Calculated properties

Crystal, Space group, Theory, net magnetic moment μ [μ_B/atom]
normal spinel Mg2SnO4, Fd-3m, HSE06 hybrid DFT, 0.00
IrBeB3, Pmn21, HSE06 hybrid DFT, 0.00